When zinc blende CdSe [F-43m, no. 216] is calculated with DD-r2SCANH with spin-orbit coupling, the calculated E_gap is 1.81 eV. Experimentally, it has a band gap of 1.7 eV (sphalerite, 300 K, direct).
When Sr3(AsO4)2 [R-3m, no. 166] is calculated with HSE06 with spin-orbit coupling, the calculated E_gap is 6.14 eV.
We ran r2SCAN+D4 on TaWTe4 [Pmn21, no. 31] and found that its exfoliation energy (E_exf) is 20.0 meV Å⁻², its depth of the highest occupied state below the vacuum level in an isolated layer is 4.913 eV, its net magnetic moment per unit area of a freestanding monolayer is 0 μB per nm², its calculated band gap increase from bulk to freestanding monolayer is 0.00 eV and its ΔE_vac across an isolated layer is 0.01 eV.
When Ta3Mo2Os [P-3m1, no. 164] is calculated with r2SCAN meta-GGA, the K0 is 266 GPa.